Calculated properties

wurtzite magnesium sulphide(11-20) surface (space group #186), 6.0 Å film
functional: PBEsol
electron affinity: 2.98 eV

NaNiSO4F (space group #15), neutral fluorine vacancy (V_{F}), 32-atom cell
functional: PBEsol
remark: not the ground state
calculated gap between filled and empty levels: 0.532 eV

Pb3ZnSTe2Se (space group Pm)
functional: PET-OMAD-S (machine-learned potential)
bulk modulus: 29 GPa

Ta14WMo (space group #123), neutral tantalum vacancy (V_{Ta}) (site 4 of 5), 32-atom cell, from the pure elements
functional: r2SCAN+SOC
defect formation energy: 3.38 eV

Cs2IrOCl5(001) surface (space group #63), 12.9 Å film
functional: HISS
net moment: 0.22 μB/atom

Ti6GeSi2 (space group #157), neutral germanium vacancy (V_{Ge}), 54-atom cell
functional: optB86b-vdW
density of states within about 0.4 eV of the Fermi level: 0.810 states/eV per atom

Co2ZrSi2 (space group #139)
functional: HSE12s
density of states within about 0.4 eV of the Fermi level: 0.285 states/eV per atom

Pb2GeBr6 (space group #162), neutral argon in an interstitial position (Ar_{i}), 27-atom cell, from the pure elements
functional: r2SCAN+rVV10+SOC
defect formation energy: 0.86 eV

Cd4S3Se (space group #160), cadmium-site gallium (Ga_{Cd}) (site 1 of 8), 1 in 24
functional: r²SCAN
lattice constant a: 4.200 Å
lattice constant c: 82.15 Å
mean distance from the doped site to its 4 nearest neighbours: 2.353 Å
change in volume per atom: -0.248 %

CuBi3O6(110) surface (space group #10), 6.3 Å film
functional: HSE06
calculated smallest direct gap: 1.963 eV

Pd4Ag(001) surface (space group #71), 13.8 Å film
functional: HISS
density of states within about 0.2 eV of the Fermi level: 0.789 states/eV per atom

AlNbO4 (space group P2/c), neutral Al vacancy, 48-atom cell, from the pure elements
functional: MACE-MPA-0 (machine-learned potential)
defect formation energy: 11.45 eV

Zr2Rh2In(100) surface (space group #127), 7.5 Å film
functional: PBEsol
work function: 3.65 eV

SnPtO4 (space group #109)
functional: HSE06
lattice constant a: 6.547 Å
lattice constant c: 6.356 Å
density: 9.210 g/cm³
mean distance to the nearest neighbour: 1.998 Å
shortest distance between two atoms: 1.980 Å

Y2Sc3 (space group I4/mmm), W substituting for Sc (next to 8 Sc and 4 Y), 1 in 15
functional: r²SCAN
density of states within about 0.4 eV of the Fermi level: 1.541 states/eV per atom

VMoPt14 (space group #123), neutral platinum vacancy (Vac_{Pt}) (site 1 of 5), 32-atom cell
functional: TASK
density of states within about 0.4 eV of the Fermi level: 0.979 states/eV per atom
spin polarisation near the Fermi level: 14.42 %
largest spin moment on one atom: 1.881 μB

Sn2PtSe6 (space group #148)
functional: HSE06
calculated smallest direct gap: 1.896 eV
hole mass (harmonic mean over directions): 0.378 m_e

MgCu2Se2(11-20) surface (space group #166), 15.7 Å film
functional: PBEsol
ionization energy: 4.77 eV

FePt2Ni5 (space group #65), neutral antisite platinum on the iron sublattice (Pt_{Fe}), 32-atom cell
functional: HSE06
net spin moment of the cell: 32.3 μB
largest spin moment on one atom: 3.600 μB

Ag2FeGeSe4 (space group #6)
functional: HSE12
calculated widest gap near the Fermi level: 1.704 eV
calculated gap between filled and empty levels: 1.704 eV
largest spin moment on one atom: 3.631 μB

Sc4BBi2(001) surface (space group #139), 22.4 Å film
functional: PBEsol
surface energy: 0.57 J/m2

NaDySe2(11-20) surface (space group #166), 4.1 Å film
functional: HSE06
remark: doubtful: this k-mesh is coarse for a metal
electron affinity: 2.46 eV

PdGeBi (space group #12)
functional: TM
remark: doubtful: it includes the strain energy of another functional's geometry
energy of formation: -0.20 eV/atom

Ga8P5Sb3 (space group #146), neutral antisite phosphorus on the antimony sublattice (P_{Sb}), 32-atom cell, from the pure elements
functional: r²SCAN
defect formation energy: -0.64 eV

Y8GaTe4S3 (space group #166), tellurium-site selenium (Se_{Te}) (site 1 of 2), 1 in 8
functional: LDA
remark: doubtful: it includes the strain energy of another functional's geometry
substitution energy: -0.82 eV

CaZnTeO5(110) surface (space group #15), 10.1 Å film
functional: PBEsol
ionization energy: 6.33 eV

YB4 (space group P4/mbm), Br substituting for B (site 2 of 3), 6.25% Br
functional: r²SCAN
density of states within about 0.4 eV of the Fermi level: 0.207 states/eV per atom

RuCoCu2Al6 (space group #156), neutral hydrogen in an interstitial position (H_{i}), 30-atom cell, from the pure elements
functional: LDA
remark: doubtful: it includes the strain energy of another functional's geometry
defect formation energy: -0.25 eV

Ag6Cu3Al2In (space group #12)
functional: MACE-MPA-0 (machine-learned potential)
shear modulus (Hill average): 26.48 GPa
Young's modulus (Hill average): 72.52 GPa
highest zone-centre vibration of the computed cell: 228.4 cm⁻¹
energy of mixing from Ag2CuAl and Ag2CuIn in the P4/mmm structure: 7.495 meV/atom
Poisson's ratio (Hill average): 0.369
longitudinal speed of sound in a polycrystal: 3.858 km/s

NbRh8 (space group #139)
functional: PBEsol
remark: without LO-TO splitting
top optical phonon: 234 cm-1

LaRhPtAl2 (space group #129), neutral platinum vacancy (V_{Pt}), 30-atom cell, from the pure elements
functional: PET-MAD-S 1.6 (machine-learned potential)
defect formation energy: 3.11 eV

YPt9Ga2 (space group #123), neutral platinum vacancy (V_{Pt}) (site 2 of 4), 24-atom cell
functional: HSE06
density of states within about 0.4 eV of the Fermi level: 0.444 states/eV per atom